Computed values

BrCl2Cs2I3Pb2 (Amm2) / r2SCAN / mean distance from I to its 2 nearest neighbours 3.203 Å
Cl6CsGaPb (P312) / HSE06 / theoretical smallest direct gap 4.785 eV
InMg4Pd (I422) / PET-OMat-S (machine-learned potential) / elastic constant C44 19.80 GPa / Poisson's ratio (Hill average) 0.392
As2Rh2Sr (I4/mmm) / PET-OMAD-S (machine-learned potential) / volume 19.3 Å³/atom